First-principles data

Q: What does PBE give for GeSi6C7 (space group R3m, #160) ([11-20] axis strained uniaxially by -0.5%) (remark: doubtful)?
A: The electron effective mass is 0.42 m_e.